| formula | symmetry | case | functional | remark | ΔE_sub [eV] |
|---|---|---|---|---|---|
| tetragonal LaIr2Ga2 | I4/mmm | lead dopant on a gallium site, 1 in 10 | r²SCAN+SOC | doubtful: it includes the strain energy of another functional's geometry | 1.64 |
| tetragonal Nb5W4 | I4/mmm | zirconium dopant on a niobium site (8-fold site), 1 in 15 | HSE | - | 0.68 |